Computed values

Task: estimate the SG4 result for tetragonal Na2InPS4 [I-42m, no. 121] (remark: without LO-TO splitting).
Answer: ω_max(Γ) 524 cm-1

Task: estimate the DFT (PBEsol) result for rhombohedral SrCu3 intermetallic [R-3m, no. 166].
Answer: density of states within about 0.2 eV of the Fermi energy 0.408 states/eV per atom, ⟨v_F⟩ 6.407 10⁵ m/s, G_H 27.52 GPa, E_VRH 71.92 GPa, second-order elastic constant C11 144.4 GPa and second-order elastic constant C12 58.53 GPa

Q: What does hybrid DFT (HSE06) give for CaCdOS [P63mc]?
A: The frequency of the lowest Γ-point optical mode (negative values denote imaginary frequencies) is 51.24 cm-1.

Q: What does DFT (r2SCAN) give for trigonal MgCd2STe2 [P3m1, no. 156]?
A: The computed band-gap energy is 1.3 eV.